Compound & Case & Method & Remark & (0/-1) charge transition level above the VBM of 4H-SiC [eV] & (-1/-2) charge transition level above the VBM of 4H-SiC [eV] \\
\hline
Si dangling bond (backed by three C) with B in place of the Si near the interface of nitrided SiO2 on the polar faces of 4H-SiC & depth 0.7 Å into 4H-SiC measured from interface 1, the (0001) Si face of 4H-SiC facing nitrided SiO2 & r2SCAN & one site in one model; one charge is only metastable; the same calculation in HSE06 missed its lab check & 2.78 & 3.36 \\